DFT results

Ba5Ga2Bi5 (space group C2/m), (110)-oriented surface, film 13.4 angstroms in thickness by HISS → DOS near E_F (about ±0.2 eV) 0.288 states/eV per atom
IrRh2In4, (10-11)-oriented film, thickness ≈ 8 Å, indices referred to the ordered cell, Ga substituted for the outermost In by r2SCAN meta-GGA → DOS near E_F (about ±0.2 eV) 0.488 states/eV per atom
W2RuNi, (100)-oriented film, ~8 Å thick ({110} of the parent tetragonal lattice) by r2SCAN meta-GGA → DOS near E_F (about ±0.2 eV) 0.776 states/eV per atom
Mg6In2Ga (space group P-62m), (10-10) surface, 6.9 Å film by HSE06 hybrid DFT (remark: doubtful: the k-mesh, or the interpolation on it, may be too coarse) → DOS near E_F (about ±0.2 eV) 0.183 states/eV per atom
NbCoP (space group P-62m), (10-10) surface, 5.2 Å film by HSE06 hybrid DFT → DOS near E_F (about ±0.2 eV) 0.649 states/eV per atom
ScRu4Sn6 (space group I-42m), (001)-oriented surface, film 4.9 angstroms in thickness by DFT-LDA (remark: doubtful) → DOS near E_F (about ±0.2 eV) 1.137 states/eV per atom
Fe4CoPd2Ni (space group P4mm), (110)-oriented surface, film 7.5 angstroms in thickness by DFT (PBEsol) → DOS near E_F (about ±0.2 eV) 0.980 states/eV per atom, near-E_F spin polarization -62.74 %, largest single-site spin moment (m_max) 3.191 μB
CaAgGa4 (space group C2/m), (110) surface, 15.3 Å film by r²SCAN+SOC → DOS near E_F (about ±0.2 eV) 0.350 states/eV per atom
Ca3Zn2Ge4 (space group C2/m) by optB88-vdW → DOS near E_F (about ±0.2 eV) 0.205 states/eV per atom
Ti4NiGaN2 (space group P-6m2) by DFT-LDA → DOS near E_F (about ±0.2 eV) 0.730 states/eV per atom
Al (space group I4/mmm), (110)-oriented surface, film 4.0 angstroms in thickness by AM05 (remark: doubtful) → DOS near E_F (about ±0.2 eV) 0.539 states/eV per atom
Fe4Co3PtNi2 (space group Amm2) by HSE06 hybrid DFT → DOS near E_F (about ±0.2 eV) 0.330 states/eV per atom, near-E_F spin polarization -36.36 %, largest single-site spin moment (m_max) 3.314 μB